DFT results

tetragonal MoMg₃N₄ (#121) was studied in r2SCAN meta-GGA, where its ρ equals 3.63 g/cc, its formation energy with respect to competing phases equals 40 meV per atom and its crystal binding energy relative to isolated atoms equals 4.70 eV atom⁻¹.
Na2Zn(OH)4 (P21/c) was studied in r2SCAN meta-GGA, where its ρ equals 2.85 g/cc, its formation energy with respect to competing phases equals -7 meV per atom and its crystal binding energy relative to isolated atoms equals 3.61 eV atom⁻¹.
tetragonal BiIn (#129) was studied in r2SCAN+rVV10, where its ρ equals 8.79 g/cc, its formation energy with respect to competing phases equals 12 meV per atom, its crystal binding energy relative to isolated atoms equals 2.61 eV atom⁻¹ and its total density of states (TDOS) at EF equals 0.19 per eV per atom.
K2TiMoO6 (R3m) was studied in r2SCAN meta-GGA, where its ρ equals 4.27 g/cc, its formation energy with respect to competing phases equals 62 meV per atom and its crystal binding energy relative to isolated atoms equals 5.44 eV atom⁻¹.